{"formula": "a-InGaZnO₄", "case": "O atom (bonded to 1 In and 2 Ga; 3.32 Å from the defect) at an O vacancy (charge +2; the missing O was bonded to 2 In and 1 Zn; nearest metals In at 1.9 Å, In at 2.3 Å, Zn at 2.4 Å, Ga at 3.4 Å and Ga at 3.5 Å)", "xc": "r2SCAN", "remark": "not checked against measurements; a learned potential made the glass; includes a lasting rearrangement of the glass; without the cell's charged background, about 0.2 eV higher per unit of positive charge; with the core hole its sign may differ", "initial-state O 1s binding-energy shift (relative to its element's mean in the defect-free film) [eV]": 0.03, "initial-state O 1s binding-energy shift (relative to the same atom without the defect) [eV]": -0.10}